Simulation summary

With HSE06 hybrid DFT, we obtain for the (100) surface of PtSbAs (P21/c) (12.5 Å film) a workfunction of 4.91 eV.